{"formula": "Ni₈Co₁₅B₆ (111)", "sg": "Fm-3m", "xc": "RPBE", "N adsorption energy (RPBE) [eV]": -0.63, "O adsorption energy (RPBE) [eV]": -0.11, "RPBE adsorption energy of N relative to that of O [eV]": -0.52}